formula; system; functional; remark; result
a-SiO2 (4.1 OH/nm²); "reaction [C5H9O2]* + Ru(tmm)(CO)3 → [C5H9O2]Ru(tmm)(CO)2* + CO (Ru(tmm)(CO)3 = tricarbonyl(trimethylenemethane)ruthenium) at a full inhibitor layer of pivalic acid (bound by tBuCOOH + OH* → C5H9O2* + H2O; 2.8 per nm²), less one molecule per cell,, supercell area 1.45 nm², p_gas = 10 Pa"; transition-state theory on ωB97M-V//r2SCAN+rVV10; "not checked against measurements; one patch of a glass that a learned potential made; the slab has a lower form; with estimated vibrations"; "Arrhenius activation energy of the gaseous product's desorption step, 250 °C 0.23 eV; lg(k_des/s⁻¹) for gaseous product desorption, T = 250 °C 12.9"
a-Si3N4 with an areal density of 4.3 per nm² for NH2 and 4.3 per nm² for NH; "reaction [C5H7O2]* + Mo(MeCp)(CO)2(NO) → [C5H7O2]Mo(MeCp)(CO)(NO)* + CO (Mo(MeCp)(CO)2(NO) = dicarbonyl(methylcyclopentadienyl)(nitrosyl)molybdenum) at a full inhibitor layer of acetylacetone (enol) (bound by Hacac + NH2* → C5H7O2* + NH3; 3.4 per nm²), less one molecule per cell,, supercell area 1.16 nm², p_gas = 10 Pa"; transition-state theory on r2SCAN+rVV10; "not checked against measurements; its edge-sharing tetrahedra may be unusually reactive; one patch of a glass that a learned potential made; the slab has a lower form; with estimated vibrations"; "Arrhenius activation energy of the gaseous product's desorption step, 250 °C 0.19 eV; lg(A/s⁻¹), desorption of the gaseous product, T = 250 °C 13.8; lg(k_des/s⁻¹) for gaseous product desorption, T = 250 °C 11.9"